1. monoclinic Mo5Ag (C2/m), neutral silver-on-molybdenum antisite defect (site 3 of 3), supercell of 36 atoms: BEEF-vdW D(E) averaged from about 0.4 eV below to about 0.4 eV above EF 0.695 states/eV per atom
2. Eu3Cu2Zn2P4 (P-3m1), neutral Eu vacancy (next to 3 Cu, 6 P and 3 Zn), 33-atom cell: HSE12s D(E) averaged from about 0.4 eV below to about 0.4 eV above EF 0.241 states/eV per atom, spin polarisation near the Fermi level 45.85 %, M_tot per cell 54.97 μB, maximum site-projected spin moment 6.930 μB